a-ZnO–In<sub>2</sub>O<sub>3</sub>–SiO<sub>2</sub> (82.4 mol% ZnO, 7 mol% In<sub>2</sub>O<sub>3</sub>, 10.7 mol% SiO<sub>2</sub>) by r²SCAN+rVV10 (remark: a learned potential made the glass; this method failed its lab check; its conductivities tend to be low) => κ at 300 K in the Allen-Feldman model 0.706 W/m-K, thermal diffusivity coefficient at 300 K 0.274 mm²/s
a-TiO<sub>2</sub>-ZrO<sub>2</sub> (molar ratio 80:20) by r²SCAN+rVV10 (remark: a learned potential made the glass; this method failed its lab check; its conductivities tend to be low) => κ at 300 K in the Allen-Feldman model 1.16 W/m-K, thermal diffusivity coefficient at 300 K 0.438 mm²/s
a-ZrO<sub>2</sub>–La<sub>2</sub>O<sub>3</sub>–Ta<sub>2</sub>O<sub>5</sub> (80.2 mol% ZrO<sub>2</sub>, 15 mol% La<sub>2</sub>O<sub>3</sub>, 4.8 mol% Ta<sub>2</sub>O<sub>5</sub>) by r²SCAN+rVV10 (remark: a learned potential made the glass; this method failed its lab check; its conductivities tend to be low) => κ at 300 K in the Allen-Feldman model 0.895 W/m-K, thermal diffusivity coefficient at 300 K 0.374 mm²/s
a-Si<sub>46</sub>Se<sub>54</sub> (at.%) by r²SCAN+rVV10 (remark: a learned potential made the glass; this method failed its lab check; its conductivities tend to be low) => κ at 300 K in the Allen-Feldman model 0.192 W/m-K, thermal diffusivity coefficient at 300 K 0.152 mm²/s
a-In<sub>2</sub>O<sub>3</sub>–SnO<sub>2</sub>–Al<sub>2</sub>O<sub>3</sub> (53.7 mol% In<sub>2</sub>O<sub>3</sub>, 37.4 mol% SnO<sub>2</sub>, 8.9 mol% Al<sub>2</sub>O<sub>3</sub>) by r²SCAN+rVV10 (remark: a learned potential made the glass; this method failed its lab check; its conductivities tend to be low) => κ at 300 K in the Allen-Feldman model 0.771 W/m-K, thermal diffusivity coefficient at 300 K 0.315 mm²/s
a-Ta<sub>2</sub>O<sub>5</sub>–HfO<sub>2</sub>–ZrO<sub>2</sub>–SiO<sub>2</sub> (41.8 mol% Ta<sub>2</sub>O<sub>5</sub>, 25.5 mol% HfO<sub>2</sub>, 25.5 mol% ZrO<sub>2</sub>, 7.1 mol% SiO<sub>2</sub>) by r²SCAN+rVV10 (remark: a learned potential made the glass; this method failed its lab check; its conductivities tend to be low) => κ at 300 K in the Allen-Feldman model 0.729 W/m-K, thermal diffusivity coefficient at 300 K 0.321 mm²/s
a-Si<sub>0.64</sub>Al<sub>0.36</sub>O<sub>0.69</sub>N<sub>0.75</sub> by r²SCAN+rVV10 (remark: a learned potential made the glass; this method failed its lab check; its conductivities tend to be low) => κ at 300 K in the Allen-Feldman model 1.27 W/m-K, thermal diffusivity coefficient at 300 K 0.596 mm²/s
a-Ge<sub>28</sub>Sb<sub>27</sub>Te<sub>39</sub>Se<sub>6</sub> (at.%) by r²SCAN+rVV10 (remark: a learned potential made the glass; this method failed its lab check; its conductivities tend to be low) => κ at 300 K in the Allen-Feldman model 0.165 W/m-K, thermal diffusivity coefficient at 300 K 0.130 mm²/s
amorphous Y39Ta36Ti25 oxide by r²SCAN+rVV10 (remark: a learned potential made the glass; this method failed its lab check; its conductivities tend to be low) => κ at 300 K in the Allen-Feldman model 0.832 W/m-K, thermal diffusivity coefficient at 300 K 0.344 mm²/s
a-ZnO–Ga<sub>2</sub>O<sub>3</sub>–WO<sub>3</sub> (76.8 mol% ZnO, 8.1 mol% Ga<sub>2</sub>O<sub>3</sub>, 15.1 mol% WO<sub>3</sub>) by r²SCAN+rVV10 (remark: a learned potential made the glass; this method failed its lab check; its conductivities tend to be low) => κ at 300 K in the Allen-Feldman model 0.681 W/m-K, thermal diffusivity coefficient at 300 K 0.264 mm²/s
a-Ge<sub>15</sub>As<sub>20</sub>Te<sub>20</sub>Se<sub>45</sub> (at.%) by r²SCAN+rVV10 (remark: a learned potential made the glass; this method failed its lab check; its conductivities tend to be low) => κ at 300 K in the Allen-Feldman model 0.130 W/m-K, thermal diffusivity coefficient at 300 K 0.103 mm²/s
a-La<sub>2</sub>O<sub>3</sub>–Al<sub>2</sub>O<sub>3</sub>–TiO<sub>2</sub> (45.7 mol% La<sub>2</sub>O<sub>3</sub>, 26.7 mol% Al<sub>2</sub>O<sub>3</sub>, 27.6 mol% TiO<sub>2</sub>) by r²SCAN+rVV10 (remark: a learned potential made the glass; this method failed its lab check; its conductivities tend to be low) => κ at 300 K in the Allen-Feldman model 0.748 W/m-K, thermal diffusivity coefficient at 300 K 0.343 mm²/s
a-In<sub>2</sub>O<sub>3</sub>–SiO<sub>2</sub>–MgO (43.9 mol% In<sub>2</sub>O<sub>3</sub>, 28.8 mol% SiO<sub>2</sub>, 27.3 mol% MgO) by r²SCAN+rVV10 (remark: a learned potential made the glass; this method failed its lab check; its conductivities tend to be low) => κ at 300 K in the Allen-Feldman model 0.705 W/m-K, thermal diffusivity coefficient at 300 K 0.294 mm²/s
a-Ge<sub>12</sub>Si<sub>21</sub>Te<sub>38</sub>Se<sub>29</sub> (at.%) by r²SCAN+rVV10 (remark: a learned potential made the glass; this method failed its lab check; its conductivities tend to be low) => κ at 300 K in the Allen-Feldman model 0.118 W/m-K, thermal diffusivity coefficient at 300 K 0.103 mm²/s
a-HfO<sub>2</sub>–SiO<sub>2</sub>–MgO (74 mol% HfO<sub>2</sub>, 18 mol% SiO<sub>2</sub>, 8 mol% MgO) by r²SCAN+rVV10 (remark: a learned potential made the glass; this method failed its lab check; its conductivities tend to be low) => κ at 300 K in the Allen-Feldman model 0.736 W/m-K, thermal diffusivity coefficient at 300 K 0.307 mm²/s
amorphous Al49Si28Hf23 oxide by r²SCAN+rVV10 (remark: a learned potential made the glass; this method failed its lab check; its conductivities tend to be low) => κ at 300 K in the Allen-Feldman model 0.869 W/m-K, thermal diffusivity coefficient at 300 K 0.390 mm²/s
a-Sb<sub>5</sub>Se<sub>61</sub>S<sub>34</sub> (at.%) by r²SCAN+rVV10 (remark: a learned potential made the glass; this method failed its lab check; its conductivities tend to be low) => κ at 300 K in the Allen-Feldman model 0.130 W/m-K, thermal diffusivity coefficient at 300 K 0.100 mm²/s
amorphous As34Ge29S37 by r²SCAN+rVV10 (remark: a learned potential made the glass; this method failed its lab check; its conductivities tend to be low) => κ at 300 K in the Allen-Feldman model 0.194 W/m-K, thermal diffusivity coefficient at 300 K 0.130 mm²/s
a-La<sub>2</sub>O<sub>3</sub>–SiO<sub>2</sub> (68.1 mol% La<sub>2</sub>O<sub>3</sub>, 31.9 mol% SiO<sub>2</sub>) by r²SCAN+rVV10 (remark: a learned potential made the glass; this method failed its lab check; its conductivities tend to be low) => κ at 300 K in the Allen-Feldman model 0.691 W/m-K, thermal diffusivity coefficient at 300 K 0.331 mm²/s
a-SiO<sub>2</sub>–Y<sub>2</sub>O<sub>3</sub> (77.3 mol% SiO<sub>2</sub>, 22.7 mol% Y<sub>2</sub>O<sub>3</sub>) by r²SCAN+rVV10 (remark: a learned potential made the glass; this method failed its lab check; its conductivities tend to be low) => κ at 300 K in the Allen-Feldman model 0.732 W/m-K, thermal diffusivity coefficient at 300 K 0.366 mm²/s
a-ZnO–SiO<sub>2</sub>–WO<sub>3</sub>–SnO<sub>2</sub> (35 mol% ZnO, 30 mol% SiO<sub>2</sub>, 20 mol% WO<sub>3</sub>, 15 mol% SnO<sub>2</sub>) by r²SCAN+rVV10 (remark: a learned potential made the glass; this method failed its lab check; its conductivities tend to be low) => κ at 300 K in the Allen-Feldman model 0.539 W/m-K, thermal diffusivity coefficient at 300 K 0.258 mm²/s
a-Y<sub>2</sub>O<sub>3</sub>–HfO<sub>2</sub> (47.1 mol% Y<sub>2</sub>O<sub>3</sub>, 52.9 mol% HfO<sub>2</sub>) by r²SCAN+rVV10 (remark: a learned potential made the glass; this method failed its lab check; its conductivities tend to be low) => κ at 300 K in the Allen-Feldman model 0.872 W/m-K, thermal diffusivity coefficient at 300 K 0.364 mm²/s
a-HfO<sub>2</sub>–SiO<sub>2</sub>–La<sub>2</sub>O<sub>3</sub>–TiO<sub>2</sub> (55.9 mol% HfO<sub>2</sub>, 30.1 mol% SiO<sub>2</sub>, 7.5 mol% La<sub>2</sub>O<sub>3</sub>, 6.5 mol% TiO<sub>2</sub>) by r²SCAN+rVV10 (remark: a learned potential made the glass; this method failed its lab check; its conductivities tend to be low) => κ at 300 K in the Allen-Feldman model 0.685 W/m-K, thermal diffusivity coefficient at 300 K 0.298 mm²/s
a-B<sub>50</sub>Si<sub>50</sub> (density 2.318 g/cm³) by r²SCAN+rVV10 (remark: a learned potential made the glass; this method failed its lab check; its conductivities tend to be low) => κ at 300 K in the Allen-Feldman model 0.755 W/m-K, thermal diffusivity coefficient at 300 K 0.375 mm²/s